Calculated properties

When the Langmuir–Hinshelwood step SiH4* + F* → SiH3* + HF* on the (111) surface of Rh precovered with 11.9 F per nm² (supercell area of 1.01 nm²) is calculated with harmonic transition-state theory on r²SCAN+rVV10//rev-vdW-DF2 (remark: the same calculation in rev-vdW-DF2 missed its lab check on clean surfaces' barriers; it may split as it lands; a lower path, on which other bonds change too, may exist; the slab's lower magnetic state isn't used), the 200 °C forward rate constant per site at unit coverages, log10(k/s⁻¹) is 4.9, the 300 °C forward rate constant per site at unit coverages, log10(k/s⁻¹) is 6.1 and the 400 °C forward rate constant per site at unit coverages, log10(k/s⁻¹) is 7.0.

We ran harmonic transition-state theory on optB88-vdW//rev-vdW-DF2 on hydrogen loss from adsorbed SiH3CH3 (SiH3CH3* → SiH2CH3* + H*) on the Si/Ti-terminated C54-TiSi2(131) slab with bulk axes a < b < c (remark: the same calculation in rev-vdW-DF2 missed its lab check on barriers) and found that its base-10 logarithm of the forward reaction rate constant in s⁻¹ at 200 °C is 11.8, its base-10 logarithm of the forward reaction rate constant in s⁻¹ at 300 °C is 11.9, its base-10 logarithm of the forward reaction rate constant in s⁻¹ at 400 °C is 12.0, its base-10 logarithm of the per-site reverse rate constant in s⁻¹ at 300 °C and unit coverages is 7.2 and its log10 of the reaction probability per incident gas molecule at 300 °C is 0.0.